Computed values

Crystal	System	Theory	Remark	Result
gaseous GaCl3(AsH3)	name: (arsine)trichlorogallium	G0W0@ωB97X-D3(BJ)//ωB97X-D3(BJ)	not checked against measurements	binding energy of occupied level 2, counted from the highest, with levels of like energy grouped 11.6 eV; binding energy of occupied level 3, counted from the highest, with levels of like energy grouped 13.0 eV; binding energy of occupied level 4, counted from the highest, with levels of like energy grouped 13.1 eV; binding energy of occupied level 5, counted from the highest, with levels of like energy grouped 15.1 eV; binding energy of occupied level 6, counted from the highest, with levels of like energy grouped 15.9 eV; binding energy of occupied level 7, counted from the highest, with levels of like energy grouped 22.7 eV
gaseous AlMe2(SiCl3)	name: dimethyl(trichlorosilyl)aluminium	G0W0@ωB97X-D3(BJ)//ωB97X-D3(BJ)	not checked against measurements	binding energy of occupied level 2, counted from the highest, with levels of like energy grouped 10.8 eV; binding energy of occupied level 3, counted from the highest, with levels of like energy grouped 11.5 eV; binding energy of occupied level 4, counted from the highest, with levels of like energy grouped 11.8 eV; binding energy of occupied level 5, counted from the highest, with levels of like energy grouped 12.5 eV; binding energy of occupied level 6, counted from the highest, with levels of like energy grouped 12.8 eV; binding energy of occupied level 7, counted from the highest, with levels of like energy grouped 14.2 eV
gaseous GaHFCl	name: chlorofluorohydridogallium	G0W0@ωB97X-D3(BJ)//ωB97X-D3(BJ)	not checked against measurements	binding energy of occupied level 2, counted from the highest, with levels of like energy grouped 12.4 eV; binding energy of occupied level 3, counted from the highest, with levels of like energy grouped 12.9 eV; binding energy of occupied level 4, counted from the highest, with levels of like energy grouped 14.5 eV; binding energy of occupied level 5, counted from the highest, with levels of like energy grouped 14.6 eV; binding energy of occupied level 6, counted from the highest, with levels of like energy grouped 14.8 eV; binding energy of occupied level 7, counted from the highest, with levels of like energy grouped 17.0 eV
gaseous Te(iPr)Cl	name: chloro(isopropyl)tellurium	G0W0@ωB97X-D3(BJ)//ωB97X-D3(BJ)	not checked against measurements	binding energy of occupied level 2, counted from the highest, with levels of like energy grouped 10.2 eV; binding energy of occupied level 3, counted from the highest, with levels of like energy grouped 11.9 eV; binding energy of occupied level 4, counted from the highest, with levels of like energy grouped 12.5 eV; binding energy of occupied level 5, counted from the highest, with levels of like energy grouped 12.9 eV; binding energy of occupied level 6, counted from the highest, with levels of like energy grouped 14.3 eV; binding energy of occupied level 7, counted from the highest, with levels of like energy grouped 14.8 eV
gaseous AlFCl2	name: dichlorofluoroaluminium	G0W0@ωB97X-D3(BJ)//ωB97X-D3(BJ)	not checked against measurements	binding energy of occupied level 2, counted from the highest, with levels of like energy grouped 12.8 eV; binding energy of occupied level 3, counted from the highest, with levels of like energy grouped 13.1 eV; binding energy of occupied level 4, counted from the highest, with levels of like energy grouped 14.0 eV; binding energy of occupied level 5, counted from the highest, with levels of like energy grouped 15.3 eV; binding energy of occupied level 6, counted from the highest, with levels of like energy grouped 15.8 eV; binding energy of occupied level 7, counted from the highest, with levels of like energy grouped 17.4 eV
gaseous MgH(NHMe)	name: hydrido(methylamido)magnesium	G0W0@ωB97X-D3(BJ)//ωB97X-D3(BJ)	not checked against measurements	binding energy of occupied level 2, counted from the highest, with levels of like energy grouped 10.3 eV; binding energy of occupied level 3, counted from the highest, with levels of like energy grouped 11.6 eV; binding energy of occupied level 4, counted from the highest, with levels of like energy grouped 13.7 eV; binding energy of occupied level 5, counted from the highest, with levels of like energy grouped 14.3 eV; binding energy of occupied level 6, counted from the highest, with levels of like energy grouped 15.4 eV; binding energy of occupied level 7, counted from the highest, with levels of like energy grouped 21.0 eV
gaseous AlOCl	name: chlorooxoaluminium	G0W0@ωB97X-D3(BJ)//ωB97X-D3(BJ)	not checked against measurements	binding energy of occupied level 2, counted from the highest, with levels of like energy grouped 11.5 eV; binding energy of occupied level 3, counted from the highest, with levels of like energy grouped 13.8 eV; binding energy of occupied level 4, counted from the highest, with levels of like energy grouped 15.8 eV; binding energy of occupied level 5, counted from the highest, with levels of like energy grouped 26.7 eV; binding energy of occupied level 6, counted from the highest, with levels of like energy grouped 26.8 eV
gaseous GaF3(PMe3)	name: trifluoro(trimethylphosphine)gallium	G0W0@ωB97X-D3(BJ)//ωB97X-D3(BJ)	not checked against measurements	binding energy of occupied level 2, counted from the highest, with levels of like energy grouped 13.2 eV; binding energy of occupied level 3, counted from the highest, with levels of like energy grouped 13.5 eV; binding energy of occupied level 4, counted from the highest, with levels of like energy grouped 14.0 eV; binding energy of occupied level 5, counted from the highest, with levels of like energy grouped 14.3 eV; binding energy of occupied level 6, counted from the highest, with levels of like energy grouped 15.1 eV; binding energy of occupied level 7, counted from the highest, with levels of like energy grouped 15.6 eV
gaseous InMe2(NHMe)	name: dimethyl(methylamido)indium	G0W0@ωB97X-D3(BJ)//ωB97X-D3(BJ)	not checked against measurements	binding energy of occupied level 2, counted from the highest, with levels of like energy grouped 9.5 eV; binding energy of occupied level 3, counted from the highest, with levels of like energy grouped 10.3 eV; binding energy of occupied level 4, counted from the highest, with levels of like energy grouped 12.8 eV; binding energy of occupied level 5, counted from the highest, with levels of like energy grouped 13.7 eV; binding energy of occupied level 6, counted from the highest, with levels of like energy grouped 14.0 eV; binding energy of occupied level 7, counted from the highest, with levels of like energy grouped 14.3 eV
gaseous SbCl3(OMe2)	name: trichloro(dimethyl ether)antimony	G0W0@ωB97X-D3(BJ)//ωB97X-D3(BJ)	not checked against measurements	binding energy of occupied level 2, counted from the highest, with levels of like energy grouped 11.2 eV; binding energy of occupied level 3, counted from the highest, with levels of like energy grouped 11.2 eV; binding energy of occupied level 4, counted from the highest, with levels of like energy grouped 11.5 eV; binding energy of occupied level 5, counted from the highest, with levels of like energy grouped 12.0 eV; binding energy of occupied level 6, counted from the highest, with levels of like energy grouped 12.5 eV; binding energy of occupied level 7, counted from the highest, with levels of like energy grouped 13.1 eV
gaseous Te(NHMe)2	name: bis(methylamido)tellurium	G0W0@ωB97X-D3(BJ)//ωB97X-D3(BJ)	not checked against measurements	binding energy of occupied level 2, counted from the highest, with levels of like energy grouped 8.8 eV; binding energy of occupied level 3, counted from the highest, with levels of like energy grouped 9.9 eV; binding energy of occupied level 4, counted from the highest, with levels of like energy grouped 11.2 eV; binding energy of occupied level 5, counted from the highest, with levels of like energy grouped 12.9 eV; binding energy of occupied level 6, counted from the highest, with levels of like energy grouped 14.0 eV; binding energy of occupied level 7, counted from the highest, with levels of like energy grouped 14.5 eV
gaseous MgCp(NEt2)	name: (cyclopentadienyl)(diethylamido)magnesium	G0W0@ωB97X-D3(BJ)//ωB97X-D3(BJ)	not checked against measurements	binding energy of occupied level 2, counted from the highest, with levels of like energy grouped 8.9 eV; binding energy of occupied level 3, counted from the highest, with levels of like energy grouped 10.4 eV; binding energy of occupied level 4, counted from the highest, with levels of like energy grouped 11.7 eV; binding energy of occupied level 5, counted from the highest, with levels of like energy grouped 12.0 eV; binding energy of occupied level 6, counted from the highest, with levels of like energy grouped 12.8 eV; binding energy of occupied level 7, counted from the highest, with levels of like energy grouped 13.0 eV